First-principles data

We ran transition-state theory on RPBE//r²SCAN+rVV10 on the reaction PH2* + H* → PH* + H2(g) (elimination from an adsorbed fragment; the group's H leaves with the other site's H) at two neighbouring rebonded atoms at a step's foot (Si-PH2 and Si-H) on H-covered Si(001)-(2×1) with rebonded SB step edges, apart from the reacting sites (surface cell area 4.73 nm²) (remark: not checked against measurements; the saddle may be that of another motion) and found that its log10 of the rate constant in s⁻¹ at 400 °C is -1.3, its log10 of the rate constant in s⁻¹ at 600 °C is 2.6, its log10 of the rate constant in s⁻¹ at 800 °C is 5.1 and its log10 of the rate constant in s⁻¹ at 1000 °C is 6.8.

When the reaction Al-O-H* + Hf(NMe2)4 → Al-O-Hf(NMe2)3* + HNMe2 (next cycle's ligand exchange; following O-H* + AlMe3 → O-AlMe2* + CH4 and then O-AlMe2* + H2O → O-AlMe(OH)* + CH4 and then O-AlMe(OH)* + H2O → O-Al(OH)2* + CH4; the grafted Al is bonded to one O and one OH of the surface) on α-cristobalite SiO$_2$(101) surface with a single-silanol density of 4.9 nm⁻² (surface cell area 1.63 nm²) is calculated with transition-state theory on ωB97M-V//r²SCAN+rVV10 (remark: r2SCAN+rVV10 missed its lab check on barriers; a barrierless path may exist; a higher saddle may lie on the way; a lower path may exist; other bonds change too; the products lie above the transition state), the base-10 logarithm of the rate constant (s⁻¹) at 100 °C, with the adsorbed state as the initial state is 4.5, the base-10 logarithm of the rate constant (s⁻¹) at 200 °C, with the adsorbed state as the initial state is 6.3, the base-10 logarithm of the rate constant (s⁻¹) at 300 °C, with the adsorbed state as the initial state is 7.4 and the base-10 logarithm of the rate constant (s⁻¹) at 400 °C, with the adsorbed state as the initial state is 8.2.

When the etch step (*Ge)(*Si)SiF2 + HF(g) + H2O(g) → (*Si)SiF3 + *GeH + H2O(g) (HF breaking the Si-Ge back bond, with H2O as the proton's relay; once the site has reacted with 1 HF) on H-terminated Si$_{0.5}$Ge$_{0.5}$(100)-(2×1) surface with one H per dimer atom (starting site geometry: one Si bound to F (1.60 Å), F (1.60 Å), Si (2.35 Å) and Ge (2.38 Å), cell area: 1.22 nm²) is calculated with transition-state theory on ωB97M-V//r²SCAN+rVV10 with a CCSD(T) cluster correction (remark: r2SCAN+rVV10 missed its lab check on barriers; a lower path may exist; one random arrangement of the alloy), the base-10 logarithm of the forward rate constant in s⁻¹ at 25 °C, with the adsorbed state as the initial state is -11.0, the base-10 logarithm of the forward rate constant in s⁻¹ at 250 °C, with the adsorbed state as the initial state is -1.6 and the base-10 logarithm of the forward rate constant in s⁻¹ at 600 °C, with the adsorbed state as the initial state is 3.4.